Crystal  Space group  Method  Average volume per atom [Å³/atom]
YAlInN3  P3m1  r2SCAN  11.8
PdAu  Pm-3m  PET-MAD-S 1.6 (machine-learned potential)  16.5